When the reaction O-[C3H9Si]* + Hf(OiPr)4 → O-Hf(OiPr)3* + [C3H9Si]OiPr (Hf(OiPr)4 = tetraisopropoxohafnium) at a full inhibitor layer of (dimethylamino)trimethylsilane (bound by SiMe3(NMe2) + H* → SiC3H9* + C2H7N; 2.5 per nm²), less one molecule per cell, on non-crystalline HfO2 with 6.7 surface OH groups per square nanometer (1.19 nm² supercell, gas pressure 10 Pa) is calculated with transition-state theory on rev-vdW-DF2//r²SCAN+rVV10 (remark: not checked against measurements; an upper limit; one patch of a glass that a learned potential made; with estimated vibrations), the log10 of the net rate per site in s⁻¹, ignoring competing reactions (150 °C) is 4.1, the log10 of the net rate per site in s⁻¹, ignoring competing reactions (250 °C) is 4.1 and the log10 of the net rate per site in s⁻¹, ignoring competing reactions (350 °C) is 4.0.